First-principles data

With DD-PBE0, we obtain for a peroxide defect formed by hole self-trapping (charge state +2) in amorphous In-Ga-Zn-O (In:Ga:Zn = 1:1:2) (on atoms within a few Å of an O site at the top of the valence band, originally bonded to Ga at 1.82 Å, Zn at 1.90 Å, Zn at 2.03 Å, Zn at 2.22 Å, Fermi level at the conduction band minimum, against the perfect film) (remark: a learned potential made the glass; not checked against measurements, and a related check on crystals missed; one site in one model) an E_form, charge state +2 of 4.47 eV.
With DFT-r2SCAN, we obtain for a copper substitutional on silicon in α-quartz SiO2 [P3221] (N↑ − N↓ equivalent to 2 μB at q = -1 and 1 μB at q = -2) (remark: such values missed their lab check) a reorganisation energy λ for q = -1, starting at the q = -2 equilibrium geometry of 0.95 eV, a S_HR in charge state -1, from the geometry of charge state -2 of 23, an effective harmonic phonon energy of the q = -1 potential energy curve in the -1/-2 configuration coordinate diagram of 30 meV, a reorganisation energy λ for q = -2, starting at the q = -1 equilibrium geometry of 0.97 eV, a S_HR in charge state -2, from the geometry of charge state -1 of 24 and an effective harmonic phonon energy of the q = -2 potential energy curve in the -1/-2 configuration coordinate diagram of 30 meV.